{"formula": "aqueous cleavage of the Al-N bond of [Al(OH)3-NH2]⁻ (a cluster model of AlN in an alkali) by acid hydrolysis with H3O⁺", "case": "3 further explicit waters, etchant at 1 mol/L, hydrolysis", "xc": "PBE0-D3(BJ)/SMD//B3LYP-D4", "remark": "this method missed its lab check; the change with temperature is unreliable; the metal has fewer neighbors than in many solids, so may react far more easily than its film; the metal may hold too few waters; ωB97M-V's barriers on metals are below measured ones", "per-bond log10 TST rate (rate in s⁻¹) for 1 M etchant at T = 80 °C": 9.1, "per-bond log10 TST rate (rate in s⁻¹) for 1 M etchant at T = 160 °C": 10.0}
{"formula": "the aqueous cleavage of the Si-O bond of Si(OH)3-OGa(OH)2(H2O) (a cluster model of a silicate of Ga) by HF2⁻", "case": "3 further explicit waters, etchant at 1 mol/L, associative path", "xc": "r2SCAN-D4/SMD//B3LYP-D4", "remark": "this method missed its lab check; the change with temperature is unreliable; the metal has fewer neighbors than in many solids, so may react far more easily than its film; the metal may hold too few waters; forms with a further bridge, which can be much lower, were left out", "per-bond log10 TST rate (rate in s⁻¹) for 1 M etchant at T = 80 °C": 6.3}
{"formula": "aqueous Si(OSiH3)2Cl-OSiH3 + F⁻ reaction (Si–O cleavage, SiO2 cluster model)", "case": "3 further explicit waters, etchant at 1 mol/L, associative path", "xc": "PBE0-D3(BJ)/SMD//B3LYP-D4", "remark": "this method missed its lab check; the change with temperature is unreliable; a lower path may exist", "per-bond log10 TST rate (rate in s⁻¹) for 1 M etchant at T = 80 °C": -2.8}
{"formula": "aqueous cleavage of the B-O bond of B(OH)2-OSi(OH)3 (a cluster model of borosilicate glass) by two HF", "case": "3 further explicit waters, etchant at 1 mol/L, its parts already together, associative path", "xc": "LC-ωPBE-D3(BJ)/SMD//B3LYP-D4", "remark": "this method missed its lab check; the change with temperature is unreliable", "log10(k_Eyring/s⁻¹) per bond at 80 °C with 1 mol/L pre-associated etchant": 3.7}